First-principles data

PBEsol on HSE06 geometries run on hexagonal La2O3 [P-3m1], interstitial H next to interstitial O, charge 0, spin 1/2, about Cs symmetry, nucleus: La with 7 O at 2.30 to 3.00 Å and 1 H at 2.70 Å, 2.54 Å from the atom with the most spin, mean of 2 alike (remark: this charge is never the stable one) finished: spin density integrated over the atom's Voronoi cell = -0.006 electrons
DD-PBE0 on HSE06 geometries run on α-quartz silicon dioxide [P3₂21, trigonal], nitrogen–phosphorus defect pair (N_O–P_Si), charge -1, spin 1/2, about C1 symmetry, nucleus: P with 1 N at 1.56 Å and 3 O at 1.65 to 1.79 Å, part of the defect and with the most spin (remark: this charge is never the stable one) finished: spin density integrated over the atom's Voronoi cell = 0.499 electrons
PBEsol on HSE06 geometries run on 4H-carborundum [P6₃mc, hexagonal], fluorine–fluorine defect pair (F_C–Fᵢ), 4H polytype, charge +1, spin 1/2, on the quasi-cubic site of C, about C1 symmetry, nucleus: Si with 1 F at 1.76 Å and 3 C at 1.83 to 1.85 Å, 3.64 Å from the atom with the most spin (remark: probably depends on the cell's size) finished: spin density integrated over the atom's Voronoi cell = 0.080 electrons
HSE run on diamond cubic elemental silicon [Fd3̄m, cubic], gold–oxygen defect pair (Au_Si–Oᵢ), charge 0, spin 1/2, about Cs symmetry, nucleus: Au with 4 Si at 2.37 to 2.43 Å, part of the defect, 2.42 Å from the atom with the most spin finished: spin density integrated over the atom's Voronoi cell = 0.169 electrons, l = 0 projected spin population in the atom's PAW sphere = -0.005 electrons, PAW-sphere p spin population of the atom = 0.086 electrons, d contribution to the site's PAW-sphere spin magnetisation = 0.030 electrons
HSE run on beta-trisilicon tetranitride, titanium–vacancy defect pair (Ti_Si–V_N), charge -2, spin 1/2, on the N site with 3 Si at a mean 1.74 Å, about Cs symmetry, nucleus: Si with 4 N at 1.68 to 1.75 Å, 3.29 Å from the atom with the most spin finished: spin density integrated over the atom's Voronoi cell = 0.005 electrons, l = 0 projected spin population in the atom's PAW sphere = 0.003 electrons, PAW-sphere p spin population of the atom = 0.003 electrons
r2SCAN on HSE06 geometries run on InGaZnO₄ (indium gallium zinc oxide) [P2/m, monoclinic], substitutional chromium impurity at the gallium site (Cr_Ga), Ga and Zn ordered in rows, charge +2, spin 1/2, about Cs symmetry, nucleus: Cr with 5 O at 1.63 to 2.15 Å, part of the defect and with the most spin finished: spin density integrated over the atom's Voronoi cell = 1.003 electrons
r2SCAN on HSE06 geometries run on HfSiO₄ (hafnium orthosilicate) [I4₁/amd, tetragonal], silicon vacancy (V_Si), charge -1, spin 1/2, about C1 symmetry, nucleus: Hf with 8 O at 2.08 to 2.26 Å, 3.08 Å from the atom with the most spin finished: spin density integrated over the atom's Voronoi cell = 0.004 electrons
DD-PBE0 on HSE06 geometries run on HfZrO4 [Pc], Ga on Hf's site, polar orthorhombic phase, Hf and Zr in alternate (001) planes, charge +1, spin 1, about C1 symmetry, nucleus: Hf with 7 O at 2.02 to 2.23 Å, 3.76 Å from the atom with the most spin (remark: a lower, rearranged state exists) finished: spin density integrated over the atom's Voronoi cell = -0.017 electrons